Within r2SCAN+rVV10//rev-vdW-DF2, the reaction Si(CH3)(OC(CH3)(CHC(CH3)(O)))* → acac* + SiCH3* on Pt(111) (acac: acetylacetonate) (remark: the same calculation in rev-vdW-DF2 missed its lab check) is found to have a reaction barrier measured from the adsorbed reactant of 1.08 eV.
an O vacancy near the interface of amorphous SiO2 on β-Ga2O3(-201) (6.1 Å into the β-Ga2O3 from interface 1, total charge +2, reaction: H in the O vacancy + H on a nearby anion → the vacancy + H2) was studied in r2SCAN meta-GGA (remark: one path at one site in one model; only H's modes are counted; not checked against measurements), where its zero-point energy correction to the forward activation energy, with hydrogen equals -0.139 eV, its ZPE correction to Ea,fwd with D in place of H equals -0.098 eV, its ZPE correction to the reverse activation energy (H) equals -0.054 eV, its ZPVE correction to the reverse reaction barrier with D equals -0.038 eV, its ΔE_ZPE (reaction, H) equals -0.085 eV and its ZPE(final state) − ZPE(initial state), D isotope equals -0.060 eV.
The reaction Zr* + 4 F* + 2 HBr(g) → ZrF2Br2(g) + 2 HF(g) at the added Zr atom (originally bonded to 6 F) on β-ZrF4(100) carrying one extra ZrF4 formula unit (1.54 nm² surface cell) was studied in HSE06-D3(BJ)//r2SCAN+rVV10 (remark: r2SCAN+rVV10 missed its lab check on which materials etch), where its overall reaction energy per atom removed equals 1.87 eV.
Within HSE06 + one-dimensional multiphonon theory, the (C_i + Zn_Si) complex in Si (spin magnetic moments of 1 and 0 μB in charge states +1 and 0, respectively) (remark: it has rearranged away from the named sites; the same atoms are lower as another defect; such values missed their lab check badly, and real capture can be far faster) is found to have a direct MPE hole capture cross section at 300 K (initial charge 0) of 5.1e-16 cm², a direct MPE hole capture cross section at 150 K (initial charge 0) of 5.7e-16 cm², a direct MPE hole capture cross section at 450 K (initial charge 0) of 4.2e-16 cm², a nonradiative hole capture coefficient at 300 K, direct multiphonon emission, for a centre initially in charge state 0 of 7.9e-09 cm³/s and an activation energy of the hole capture cross section near 300 K for charge state 0 of -0.01 eV.
Within r2SCAN ΔSCF on r2SCAN+rVV10 geometries, a Ta atom (bonded to 5 Br, and to O of the surface) of intact adsorbed TaBr5 on α-cristobalite SiO2(101) surface with 4.9 single silanol groups per nm² (surface concentration Γ = 0.61 nm⁻²) (remark: its lab check passed, but had no case like this; its calibration, in a metal, may not carry over; less sure for a transition metal in a compound) is found to have a Ta 4f7/2 core ionization energy (relative to the vacuum level of the surface with no adsorbate, calibrated using one experimental peak) of 32.33 eV.
Within r2SCAN meta-GGA, the (Hf_Ga + C_O) complex in monoclinic Ga2O3 (-1 charge state, on the gallium site coordinated by 6 O at 1.94 to 2.08 Å and the oxygen site coordinated by 4 Ga at 1.87 to 2.08 Å) (remark: such values missed their lab check, which had only other elements) is found to have a Ga 2p EB(defective) − EB(pristine) in the initial-state picture for an atom 2.3 Å from the defect centre of -0.76 eV, a Ga 2p EB(defective) − EB(pristine) in the initial-state picture for an atom 2.4 Å from the defect centre of -0.73 eV and a Ga 2p EB(defective) − EB(pristine) in the initial-state picture for an atom 2.6 Å from the defect centre of -1.08 eV.
Within DFT (PBEsol), W on an Al site at the Σ3 (112)[1-10] symmetric tilt grain boundary of L1_2-ordered Al3Sc (1.64 nm² per solute atom) (remark: not checked against measurements; the cut leaves faces that lie above the crystal's plain ones) is found to have a Rice-Wang change in work of separation per solute atom, solute at its most stable site on either fracture surface (negative if embrittling) of 0.40 eV.
Within HSE06 hybrid DFT, (Fe_MoV_Se) pair in suspended monolayer 2H-MoSe2 (remark: a hybrid suits the metal reservoir poorly; a lower bound, as the guest's own compounds aren't counted; not checked against measurements) is found to have a neutral dopant formation energy in Mo-rich conditions with bcc Fe as the dopant reference of 3.66 eV and a neutral dopant formation energy in Se-rich conditions with bcc Fe as the dopant reference of 2.51 eV.
Within PBE0-D3(BJ)/SMD//B3LYP-D4, the aqueous cleavage of the Ge-Ge bond of GeH3-GeH3 (a cluster model of germanium) by water (helped by H3PO4) (3 additional explicit H₂O, etchant at 1 mol L⁻¹, alternative pathway (direct, no adduct) rather than the lowest found) (remark: this method missed its lab check; ωB97M-V's barriers for Ge and SiGe are far above those from measured etch rates) is found to have an overall free-energy barrier ΔG‡ (25 °C, largest climb from the reactants or any earlier minimum) of 180.0 kJ/mol.
The (Mo_In + Ga_In) complex in c-In2O3 (charge +1, spin 1, on the In site with 6 O at a mean 2.18 Å and the In site with 6 O at a mean 2.19 Å, about C1 symmetry, nucleus: In with 6 O at 2.11 to 2.28 Å, 3.38 Å from the atom with the most spin) was studied in HSE06 hybrid DFT (remark: the isotropic part lacks core polarization), where its ¹¹⁵In hyperfine A-tensor eigenvalue with the smallest absolute value equals 69.3 MHz, its intermediate-magnitude principal value of the ¹¹⁵In hyperfine tensor equals 69.4 MHz and its largest-magnitude principal value of the ¹¹⁵In hyperfine tensor equals 72.8 MHz.
The reaction Si-H + HBr → Si-Br + H2 of one molecule with one Si-H bond in hydrogenated amorphous silicon carbide (SiC:H) with 42% H (modelled as Si40C44H60) (at one 1.49 Å bond picked for a low product, with the attacked Si bonded to 1 H and 3 C, and the leaving H to 1 Si, in the product) was studied in r2SCAN+rVV10 (remark: the glass is a bond-switching model), where its distance between the attacked Si and the Br of the molecule equals 2.28 Å.
The reaction Sb2(g) → Sb2* (adsorption of a growth species) on GaAs (001) (clean, c(4x4) beta reconstruction) (1.28 nm² surface cell) was studied in HSE06-D3(BJ)//r2SCAN+rVV10 (remark: not checked against measurements; a bond of the slab itself opens; includes a rearrangement of the surface), where its ΔE_ads (negative when energetically favorable) equals -2.53 eV.
Within binary-encounter-Bethe (BEB) theory on G0W0 levels//ωB97X-D3(BJ), gaseous SiH3(OtBu) (name: (tert-butoxy)silane) (remark: not checked against measurements) is found to have an electron energy at the ionization cross section maximum of 74 eV.
Within r2SCAN+rVV10, a bilayer of GaSe-type Ga2SeTe (Se-Ga-Ga-Te from the bottom) in AbbA BccB stacking (sites lettered from the bottom, anions in capitals) is found to have an interlayer gap Δz between the interfacial atomic planes of 3.400 Å, an interlayer shear phonon frequency with the layers treated as rigid of 12.9 cm⁻¹ and a LB mode frequency (rigid-layer approximation) of 22.6 cm⁻¹.
Within HSE06 on r2SCAN geometries, an O atom (bonded to 3 In and 1 Zn at 2.00 to 2.20 Å) in a-InZnO (In:Zn = 1:2) (quenched structure 4, no defects) (remark: such values missed their lab check; a learned potential made the glass; the sign means little, as η is near 1) is found to have a NQCC C_Q for ¹⁷O of 2.09 MHz.
Within DFT (PBEsol), randomly placed Ge atoms on Ta sites in Ta in Im-3m (12.0 per 100 lattice sites) is found to have an electronic density of states at the Fermi energy, N(EF) of 0.94 states/(eV atom).
A vacancy of S in 2H-MoS2 in P63/mmc (net spin 0 μB at charge 0 and 1 μB at charge -1) was studied in r2SCAN + one-dimensional multiphonon theory with HSE06 coupling (remark: may be a broken-symmetry spin state; from an extrapolated curve; other routes probably dominate; such values missed their lab check badly, and real capture can be far faster), where its electron capture cross section by direct multiphonon emission at 300 K for the defect in charge state 0 equals 4.8e-18 cm².
adsorbed CHNH2 → adsorbed CNH2 + adsorbed H on θ-CuAl2(101) with Al/Cu termination was studied in harmonic transition-state theory on r2SCAN+rVV10//rev-vdW-DF2 (remark: the same calculation in rev-vdW-DF2 missed its lab check on barriers), where its log10(kf/s⁻¹) at 200 °C equals 1.3, its log10(kf/s⁻¹) at 300 °C equals 3.6, its log10(kf/s⁻¹) at 400 °C equals 5.2 and its log₁₀(k_−1/s⁻¹), reverse step, per site with θ = 1 for each reacting adsorbate, T = 300 °C equals 5.8.
a single Si atom adsorbed on suspended single-layer black phosphorus was studied in HSE06 hybrid DFT (remark: such sites, shapes and spins missed their lab check), where its z(Si) − z(outer atomic plane), charge state q = 0 equals 1.27 Å and its Bader charge of Si for the defect in charge state 0 equals 1.11 e.
Within optB88-vdW//rev-vdW-DF2, the Al(CH3)3 + NiCl2 → Al(CH3)3Cl + NiCl reaction with all species adsorbed on Al-terminated Ni2Al3(10-11) (remark: this method puts whole depositions too far uphill) is found to have a reaction energy for separately adsorbed reactants and products of 0.00 eV.
Within RPBE ΔSCF on r2SCAN+rVV10 geometries, a surface W atom (bonded to 10 W, and to 2 C of the adsorbate; level with the adsorbate-free surface's top heavy atom; one of 2 alike) beside intact adsorbed RuCp2 on clean W(110) surface (surface concentration Γ = 0.88 nm⁻²) (remark: its lab check passed, but had no case like this; partly dissociated, with a bond stretched by over 18%) is found to have a W 4f7/2 binding energy (referenced to the Fermi level, calibrated to one measured line) of 31.09 eV and a W 4f7/2 binding energy shift relative to the substrate peak of -0.30 eV.
Within HSE06 hybrid DFT, an As dangling bond (backed by one Al, one Ga and one In) near the interface of Al2O3 on As-terminated In0.5Ga0.5As(001) (1.1 Å into the In0.5Ga0.5As from interface 1, the upper As-terminated (001) face of In0.5Ga0.5As against Al2O3, total charge 0, reaction: As-H + H2O → As-OH + H2) (remark: one path at one site in one model; an end point may not be fully relaxed; may include a change elsewhere in the stack; more than one step, with one saddle converged; not checked against measurements) is found to have a forward barrier height of 1.74 eV.
Within optB86b-vdW on r2SCAN geometries, the point defect Ga_Ta in hexagonal Ta5N6 (tantalum nitride) in P63/mcm, No. 193 (most favorable crystallographically distinct site) (remark: not checked against measurements) is found to have a defect formation energy of dissolved Ga, chemical potentials fixed by bulk Ga and bulk Ta of 2.13 eV.
Within optB86b-vdW on r2SCAN geometries, vacancy-mediated Ca diffusion in orthorhombic MoN (molybdenum nitride) in Pnma, No. 62 (Mo-site substitution plus Mo vacancy, b < c < a cell convention) (remark: not checked against measurements; the perfect host can distort, which makes this less sure; a structure wasn't relaxed in its final electronic state; activation energies built on it missed their lab check) is found to have a migration barrier Em (∥ [010]) of 3.21 eV, an in-plane (100) migration barrier, upper bound of 3.43 eV, an upper bound on the 3D migration barrier of 3.66 eV and an energy of the highest solute–vacancy exchange transition state above the lowest-energy solute–vacancy pair of 0.73 eV.
The point defect N_O in A-type La2O3 (spin magnetic moments of 2 and 1 μB in charge states +3 and +2, respectively) was studied in HISS (remark: one charge is never the lowest (negative U); such values missed their lab check), where its vertical transition energy for radiative electron capture, initial charge state +3 equals 2.43 eV and its vertical optical ionization energy, electron to the conduction band, initial charge state +2 equals 5.26 eV.
Within r2SCAN meta-GGA, polar orthorhombic (Pca21) Hf0.5Zr0.5O2 with S on 1.56% of the anion sites (zero external stress, single Hf16Zr16O63S SQS cell, concerted ferroelectric switching via tetragonal geometry) (remark: the same calculation in r2SCAN+rVV10 missed its lab check; real films switch at far lower fields) is found to have a theoretical intrinsic coercivity from the steepest slope of the polarization-reversal path, forward of 11.7 MV/cm and an intrinsic Ec from the steepest slope of the path (backward) of 12.3 MV/cm.
Within RPBE, an ordered alloy with Sn substituting for 1 of 16 Ge atoms in Ge in Fd-3m, No. 227 (electrically neutral R3m cell of Ge15Sn, tensile test along [111], fully relaxed apart from the imposed strain) is found to have a σ_true at 15% tensile strain of 10.0 GPa, a σ_true at 16.2% tensile strain of 10.1 GPa, a σ_true at 17.5% tensile strain of 10.0 GPa and a σ_true at 20% tensile strain of 9.20 GPa.
the gas-phase ion-pair formation e⁻ + YEt2(OH) → YEt(OH)⁺ (rearranged) + C2H5⁻ + e⁻ was studied in CCSD(T)//ωB97X-D3(BJ) (remark: not checked against measurements), where its thermodynamic threshold energy at 0 K equals 8.32 eV.
gaseous Ti(CH2Ph)Cl3⁻ (doublet, anion of: (benzyl)trichlorotitanium) was studied in ωB97X-D3(BJ), where its minimum Hirshfeld atomic spin population ρs(Cl) equals 0.02 and its highest Cl Hirshfeld spin population equals 0.03.
Mg-doped AlSb (F-43m, 6.25% of Al sites substituted, 1.1×10²¹ cm⁻³) (neutral dopant repeated periodically, cell clamped at the dopant-free r2SCAN+rVV10 lattice, SO coupling ignored) was studied in TASK on r2SCAN geometries (remark: the same calculation in HSE06 missed its lab check), where its m*h,opt equals 0.465 m₀ and its ħω_p equals 1.78 eV.
Within HSE06 on r2SCAN geometries, AlP (F-43m) with Be on 6.25% of the Al sites (1.5×10²¹ cm⁻³) (periodic array of neutral dopants, at the undoped r2SCAN lattice, no spin-orbit coupling) (remark: not checked against measurements) is found to have a root-mean-square matrix element for hole scattering by dopants, multiplied by the cell volume, at wavevector transfer 0.81 Å⁻¹ and 0.16 eV from the band edge of 37 eV Å³.
The band of the antisymmetric Al-N stretch of NH bonded to three Al (one mode per cell) at the reacting site before the step O-H* + HfCl4 → O-HfCl3* + HCl on (OH + H)/AlN(10-10) at full coverage (one OH atop each surface Al, one H atop each surface N) (cell area 0.9 nm²) was studied in HSE06-D3(BJ) (remark: less sure, as it couples to atoms that were held), where its harm. freq. equals 661 cm⁻¹.